Simulation summary

Calculations on K3Ca2TaO6 (C2/m) with DFT (r2SCAN) yield a formation energy per atom of -2.72 eV atom⁻¹.
With DFT (r2SCAN), we obtain for HoRh2Sn (I4/mmm) a density of 11.46 g/cc, an energy relative to the most stable decomposition products of -33 meV per atom and a total density of states (TDOS) at EF of 0.33 per eV per atom.